Calculated properties

According to r²SCAN, MgCd₃SnSiO₈ (R3m) has a mixing enthalpy with respect to F4̄3m Mg₄SnSiO₈ and F4̄3m Cd₄SnSiO₈ of 27.56 meV atom⁻¹.